When the etch step (*Si)SiCl3 + H2O(g) → *SiH + SiCl3(OH)(g) (H2O breaking the last Si-Si back bond) on H-terminated Si(111) (one H per surface Si atom) (in-plane cell area of 1.15 nm²) is calculated with HSE06-D3(BJ)//r²SCAN+rVV10 with a CCSD(T) cluster correction (remark: not checked against measurements), the adsorption energy before reaction (negative if bound) is -0.16 eV, the reaction energy (from the separated reactants to the separated products) is -0.53 eV, the reaction energy (from the separated reactants to the adsorbed products, before desorption) is -0.87 eV and the desorption energy of the gaseous product is 0.35 eV.